Q: What does DFT-r2SCAN give for TiNbSe3S3 (Pm) (wavelength: 633, thickness: 10)?
A: The chroma is 4, the solar-weighted absorptance of a planar surface is 56 %, the T_vis (daylight, 10 nm thick film) is 49 %, the spectral width of the hyperbolic region is 0.77 eV and the ΔR between polarizations at 633 nm is 26 points.

Task: estimate the DFT-PBEsol result for rhombohedral YThSe2 (R-3m) (wavelength: 633, thickness: 10).
Answer: chroma 15, solar-weighted absorptance of a planar surface 37 %, daylight transmission through a film of thickness 10 nm 56 % and spectral width of the hyperbolic region 0.00 eV